V4Cr3Ir (P4/mmm)
functional: HSEsol
density of states within about 0.4 eV of the Fermi level: 0.433 states/eV per atom

Bi6TeO12 (R-3)
functional: MACE-MPA-0 (machine-learned potential)
elastic constant C44: 27.12 GPa
Poisson's ratio (Hill average): 0.362

CuAlTe2 (I-42d), Cu-site Mn (Mn_Cu), 1 in 8
functional: HSE06
remark: doubtful: it includes the strain energy of another functional's geometry
substitution energy: 0.98 eV

BaSiSe3 (C2/m)
functional: PBEsol
elastic Debye temperature: 168.2 K

ordered In0.5Al0.5N (Pm)
functional: r2SCAN
calculated widest gap near the Fermi level: 1.507 eV
calculated gap between filled and empty levels: 1.507 eV
lab value: In0.5Al0.5N (alloy, wurtzite, P63mc): optical gap 2.56 eV (film, sputtered on sapphire, degenerate n-type 10^20-10^21 cm-3, Burstein-Moss shifted)

Co3Ga4 (R-3m), Co-site Ir (Ir_Co) (11-fold site), 1 in 12
functional: LDA
density of states within about 0.4 eV of the Fermi level: 0.694 states/eV per atom

Cd3Zn2S3Se2 (Imm2), (1 0 0) surface, 6.0 Å film
functional: HSE06
electron affinity: 3.68 eV

Zr2Pt3Si4 (Cmce)
functional: SevenNet-l3i5 (machine-learned potential)
volume: 15.9 Å³ per atom

Ba3Ag8Ga3 (P-1)
functional: HISS
density of states within about 0.4 eV of the Fermi level: 0.418 states/eV per atom

Mg12In3Bi (P4/mmm)
functional: HSE12s
remark: doubtful
density of states within about 0.4 eV of the Fermi level: 0.336 states/eV per atom

Mg5La4Y (P4/mmm)
functional: BLYP
calculated band gap: 0.00 eV

CoNi4Al5 (C2/m)
functional: PET-OMat-S (machine-learned potential)
remark: without LO-TO splitting
highest zone-center phonon frequency: 351 cm⁻¹